Calculated properties

r²SCAN predicts that a phosphorus interstitial defect in trigonal MoVC (space group No. 156) (remark: with the framework broken) has a single-atom phosphorus binding energy in the host of -1.57 eV.
r²SCAN gives a phosphorus interstitial defect in monoclinic Ta2Zr2C3 (space group No. 12) a single-atom phosphorus binding energy in the host of -0.16 eV, a ΔV_rel(P_i) of 10.8 Å^3 and a change in total magnetic moment of the cell on adding one P atom of 0.00 Bohr magnetons.
r²SCAN predicts that a phosphorus interstitial defect in monoclinic NbTa2C2 (space group No. 15) has a single-atom phosphorus binding energy in the host of -0.50 eV, a ΔV_rel(P_i) of 13.8 Å^3 and a change in total magnetic moment of the cell on adding one P atom of 0.00 Bohr magnetons.
r2SCAN+rVV10 gives a phosphorus interstitial defect in tetragonal SnBeAg2Te4 (space group No. 121) a single-atom phosphorus binding energy in the host of -1.51 eV, a ΔV_rel(P_i) of 20.9 Å^3 and a change in total magnetic moment of the cell on adding one P atom of 0.91 Bohr magnetons.
r²SCAN predicts that a phosphorus interstitial defect in rhombohedral Hf3N (space group No. 167) has a single-atom phosphorus binding energy in the host of 0.81 eV, a ΔV_rel(P_i) of 14.9 Å^3 and a change in total magnetic moment of the cell on adding one P atom of 0.00 Bohr magnetons.
GGA-PBEsol predicts that a phosphorus interstitial defect in rhombohedral ZrHf12N7 (space group No. 148) has a single-atom phosphorus binding energy in the host of 1.37 eV, a ΔV_rel(P_i) of 13.8 Å^3 and a change in total magnetic moment of the cell on adding one P atom of 0.00 Bohr magnetons.
r²SCAN predicts that a phosphorus interstitial defect in cubic ordered Ge0.125Si0.875 (space group No. 215) (remark: with the framework broken) has a single-atom phosphorus binding energy in the host of -3.17 eV.
r²SCAN gives a phosphorus interstitial defect in cubic Ga2Ti3N (space group No. 213) (remark: with one N atom pushed out of its site) a single-atom phosphorus binding energy in the host of -2.98 eV and a ΔV_rel(P_i) of 26.4 Å^3.
r²SCAN predicts that interstitial P in tetragonal WSi2 (space group I4/mmm) (remark: with the framework broken) has a single-atom phosphorus binding energy in the host of -6.66 eV.
r²SCAN predicts that interstitial P in Ti2SiC (space group P63/mmc) (remark: sensitive to the k-mesh) has a single-atom phosphorus binding energy in the host of -0.83 eV.
r2SCAN+rVV10 gives a phosphorus interstitial defect in tetragonal BiZnBaAs (space group No. 139) a single-atom phosphorus binding energy in the host of -1.02 eV, a ΔV_rel(P_i) of 24.2 Å^3 and a change in total magnetic moment of the cell on adding one P atom of 0.00 Bohr magnetons.
r²SCAN predicts that a phosphorus interstitial defect in tetragonal Be3ZnO4 (space group No. 121) has a single-atom phosphorus binding energy in the host of -7.77 eV, a ΔV_rel(P_i) of 20.7 Å^3 and a change in total magnetic moment of the cell on adding one P atom of 1 Bohr magnetons.
r²SCAN predicts that a phosphorus interstitial defect in orthorhombic Zr2MgN3 (space group No. 62) (remark: with one N atom pushed out of its site) has a single-atom phosphorus binding energy in the host of -5.53 eV and a ΔV_rel(P_i) of 21.7 Å^3.
r²SCAN gives a phosphorus interstitial defect in tetragonal iron trigallide (space group No. 136) a single-atom phosphorus binding energy in the host of -1.24 eV, a ΔV_rel(P_i) of 17.3 Å^3 and a change in total magnetic moment of the cell on adding one P atom of 1 Bohr magnetons.
r²SCAN gives interstitial P in Ru7B3 (space group P63mc) a single-atom phosphorus binding energy in the host of -1.60 eV, a ΔV_rel(P_i) of 14.4 Å^3 and a change in total magnetic moment of the cell on adding one P atom of 0.00 Bohr magnetons.
r²SCAN predicts that interstitial P in RuO3 (space group P6322) has a single-atom phosphorus binding energy in the host of 8.01 eV, a ΔV_rel(P_i) of 4.1 Å^3 and a change in total magnetic moment of the cell on adding one P atom of 0.29 Bohr magnetons.